[r2SCAN+rVV10] C11H11NO6 (No. 2): hull distance = 287 meV/atom, cohesive energy Ec = 4.94 eV atom⁻¹, density = 1.59 g/cm3
[r²SCAN] Sc6Rh5Pd (No. 71): colour parameter L* = 73, a* value = 7, b* value = 21, colour coordinate C* (CIELAB) = 22
[r²SCAN] Mg4Bi (I4/m): reflectivity at 450 nm = 76 %, reflectivity at 550 nm = 78 %, reflectivity at 633 nm = 76 %, reflectivity at 650 nm = 76 %
[r2SCAN+rVV10] lead hexaselenohypodiphosphate (Pb2P2Se6) (No. 14): theoretical Eg^dir (with SOC) = 1.78 eV
[r2SCAN+U] PbCu2(SeO3)2Br2 (Cmcm): Vzz at the Pb nucleus = 8.05 ×10²¹ V/m², electric field gradient asymmetry η at the lead nucleus = 0.80, Vzz at the Cu nucleus = -15.0 ×10²¹ V/m², electric field gradient asymmetry η at the copper nucleus = 0.08, magnitude of the Cu quadrupole coupling constant = 80.0 MHz, Cu NQR frequency ν_NQR (highest line) = 40.0 MHz
[r²SCAN] Ti6MnFe (No. 139): DOS(EF) = 0.73 per eV per atom
[r²SCAN] vanadium monoboride (VB) (No. 141): DOS(EF) = 0.32 per eV per atom
[r²SCAN] BaAu (No. 221): minimum barium–gold bond distance d_min = 3.45 Å
[r2SCAN+rVV10] SrYAgTeSe2 (No. 63): energy separation between the two highest valence bands = 0.07 eV
[HSE] MnP4O12 (No. 15): theoretical direct band gap = 2.00 eV
[r²SCAN] SrLaRh5As2 (No. 123): imaginary part of the dielectric constant due to interband transitions at 0.5 eV = 39, imaginary part of the dielectric constant due to interband transitions at 0.75 eV = 31, imaginary part of the dielectric constant due to interband transitions at 1 eV = 49, imaginary part of the dielectric constant due to interband transitions at 1.25 eV = 39, imaginary part of the dielectric constant due to interband transitions at 1.5 eV = 29, imaginary part of the dielectric constant due to interband transitions at 2 eV = 18
[r²SCAN] Sr2AlO4 (I4/mmm): colour parameter L* = 46, a* value = -10, b* value = 31, colour coordinate C* (CIELAB) = 33
[HSE] Ru(Se2O5)(SeO4) (Cc): theoretical direct band gap = 2.19 eV
[r2SCAN+U+rVV10] Co(H2PO4)2·2H2O (No. 14): heat of formation = -1.60 eV atom⁻¹
[r2SCAN+rVV10] barium thioaluminate (BaAl2S4) (No. 125): bandgap pressure coefficient αP = 22.2 meV/GPa, theoretical band-gap deformation potential dE_g/d ln V = -0.82 eV, theoretical derivative of the smallest direct gap with respect to ln V = -0.82 eV, K = 37.1 GPa
[r²SCAN] MgFeRu2C (No. 123): heat of formation = 0.01 eV atom⁻¹